Calculated properties

PtSnSe₄(100) [No. 12], top layer Se, then Se and PtSn by r2SCAN+rVV10 => calculated Eg,surf 0.75 eV
LaAg₂Si₂(001) [No. 139], top layer a half-occupied layer of Ag, then Si by r2SCAN => change in distance of the outermost Ag atoms from the slab midplane on relaxation -0.38 Å